compound & system & theory & remark & result \\
\hline
the reaction HN(CH3)2* → N(CH3)2* + H* on Mo(110) & - & harmonic transition-state theory on RPBE//rev-vdW-DF2 & - & log10 of the forward rate constant in s⁻¹ at 200 °C 3.6; log10 of the forward rate constant in s⁻¹ at 300 °C 5.2; log10 of the forward rate constant in s⁻¹ at 400 °C 6.3; common logarithm of the rate constant of the back reaction in s⁻¹ per site, at 300 °C and unit coverages -0.1; base-10 logarithm of the reactive sticking coefficient at 300 °C -8.1 \\
the reaction CHCH(O)CHC* + O* → CCHCH(C)O* + OH* on Ru(0001) & - & harmonic transition-state theory on rev-vdW-DF2 & this method missed its lab check on barriers & log10 of the forward rate constant in site⁻¹ s⁻¹ at 200 °C and unit coverages -2.2; log10 of the forward rate constant in site⁻¹ s⁻¹ at 300 °C and unit coverages 0.6; log10 of the forward rate constant in site⁻¹ s⁻¹ at 400 °C and unit coverages 2.5; common logarithm of the rate constant of the back reaction in s⁻¹ per site, at 300 °C and unit coverages 4.2 \\
bond scission in CH3* yielding CH2* + H* on hexagonal MoSi2(10-11) terminated by Si atoms & - & harmonic transition-state theory on r²SCAN+rVV10//rev-vdW-DF2 & the same calculation in rev-vdW-DF2 missed its lab check on barriers & log10 of the forward rate constant in s⁻¹ at 200 °C 3.7; log10 of the forward rate constant in s⁻¹ at 300 °C 5.2; log10 of the forward rate constant in s⁻¹ at 400 °C 6.3; common logarithm of the rate constant of the back reaction in s⁻¹ per site, at 300 °C and unit coverages 4.3 \\
reaction Mo(N(CH3)2)(NH)* → Mo(N(CH3)2)* + NH* on Mo/N-terminated β-Mo2N(001) & - & harmonic transition-state theory on optB88-vdW//rev-vdW-DF2 & the same calculation in rev-vdW-DF2 missed its lab check on barriers & log10 of the forward rate constant in s⁻¹ at 200 °C -2.3; log10 of the forward rate constant in s⁻¹ at 300 °C 0.4; log10 of the forward rate constant in s⁻¹ at 400 °C 2.3; common logarithm of the rate constant of the back reaction in s⁻¹ per site, at 300 °C and unit coverages 6.4 \\
protonation of adsorbed acac by NH3* to form Hacac* and NH2* on Rh(111) & Hacac: acetylacetone (enol), acac: acetylacetonate & harmonic transition-state theory on RPBE//rev-vdW-DF2 & - & log10 of the forward rate constant in site⁻¹ s⁻¹ at 200 °C and unit coverages 2.2; log10 of the forward rate constant in site⁻¹ s⁻¹ at 300 °C and unit coverages 3.9; log10 of the forward rate constant in site⁻¹ s⁻¹ at 400 °C and unit coverages 5.1; common logarithm of the rate constant of the back reaction in s⁻¹ per site, at 300 °C and unit coverages 8.3 \\
surface step SiH3CH3(ads) → CH3(ads) + SiH3(ads) on CsCl-structured RuSi(110) with mixed Ru/Si termination & - & harmonic transition-state theory on RPBE//rev-vdW-DF2 & it probably has a faster way to split & log10 of the forward rate constant in s⁻¹ at 200 °C -2.9; log10 of the forward rate constant in s⁻¹ at 300 °C -0.2; log10 of the forward rate constant in s⁻¹ at 400 °C 1.7; common logarithm of the rate constant of the back reaction in s⁻¹ per site, at 300 °C and unit coverages 6.1; base-10 logarithm of the reactive sticking coefficient at 300 °C -9.1 \\
CH2F2(a) → CHF2(a) + H(a) on the Ir(211) facet & - & harmonic transition-state theory on r²SCAN+rVV10//rev-vdW-DF2 & the same calculation in rev-vdW-DF2 missed its lab check on barriers & log10 of the forward rate constant in s⁻¹ at 200 °C 10.0; log10 of the forward rate constant in s⁻¹ at 300 °C 10.3; log10 of the forward rate constant in s⁻¹ at 400 °C 10.5; common logarithm of the rate constant of the back reaction in s⁻¹ per site, at 300 °C and unit coverages 0.9; base-10 logarithm of the reactive sticking coefficient at 300 °C -1.3 \\
elementary step Ti(NH)Cl3* + H* → Ti(NH)Cl2* + HCl* on N/Ti-terminated TiN(100) & - & harmonic transition-state theory on RPBE//rev-vdW-DF2 & only an estimate, as no saddle converged; a reactant or product has no intact minimum & log10 of the forward rate constant in site⁻¹ s⁻¹ at 200 °C and unit coverages -13.1; log10 of the forward rate constant in site⁻¹ s⁻¹ at 300 °C and unit coverages -8.3; log10 of the forward rate constant in site⁻¹ s⁻¹ at 400 °C and unit coverages -4.8 \\
TiBr2* → TiBr* + Br* on the Si-terminated C54-TiSi2(111) surface & - & harmonic transition-state theory on optB88-vdW//rev-vdW-DF2 & the same calculation in rev-vdW-DF2 missed its lab check on barriers & log10 of the forward rate constant in s⁻¹ at 200 °C 8.7; log10 of the forward rate constant in s⁻¹ at 300 °C 9.4; log10 of the forward rate constant in s⁻¹ at 400 °C 9.8; common logarithm of the rate constant of the back reaction in s⁻¹ per site, at 300 °C and unit coverages 11.0 \\
*Ti(N(CH3)2)2Cl2 + *AlI2 → *Ti(N(CH3)2)2Cl + *AlClI2 on Al3Ti(110) (Al-terminated) & - & harmonic transition-state theory on optB88-vdW//rev-vdW-DF2 & the same calculation in rev-vdW-DF2 missed its lab check on barriers; further bonds break past the saddle & log10 of the forward rate constant in site⁻¹ s⁻¹ at 200 °C and unit coverages 7.4; log10 of the forward rate constant in site⁻¹ s⁻¹ at 300 °C and unit coverages 8.4; log10 of the forward rate constant in site⁻¹ s⁻¹ at 400 °C and unit coverages 9.1; common logarithm of the rate constant of the back reaction in s⁻¹ per site, at 300 °C and unit coverages 7.0 \\
reaction Co(tmeda)* → Co(CH3N(CH2)CH2CH2N(CH3)CH3)* + H* on Al/Co-terminated CoAl(110) & tmeda: tetramethylethylenediamine & harmonic transition-state theory on r²SCAN+rVV10//rev-vdW-DF2 & the same calculation in rev-vdW-DF2 missed its lab check on barriers; the energy of spin polarization is rev-vdW-DF2's; the program warned about an electronic state; the slab's lower magnetic state isn't used & log10 of the forward rate constant in s⁻¹ at 200 °C 4.9; log10 of the forward rate constant in s⁻¹ at 300 °C 6.2; log10 of the forward rate constant in s⁻¹ at 400 °C 7.2; common logarithm of the rate constant of the back reaction in s⁻¹ per site, at 300 °C and unit coverages 3.2 \\
the reaction Ir(CH2CHCH2)2(CH2CCH2)* → Ir(CH2CHCH2)2* + CH2CCH2* on Si-terminated IrSi(011) (axes b < a < c) & - & harmonic transition-state theory on optB88-vdW//rev-vdW-DF2 & the same calculation in rev-vdW-DF2 missed its lab check on barriers; the barrier may be far too high, as the path may not begin at the reactant's lowest pose; no saddle was found on the path & log10 of the forward rate constant in s⁻¹ at 200 °C 5.3; log10 of the forward rate constant in s⁻¹ at 300 °C 7.0; log10 of the forward rate constant in s⁻¹ at 400 °C 8.2; common logarithm of the rate constant of the back reaction in s⁻¹ per site, at 300 °C and unit coverages 7.3 \\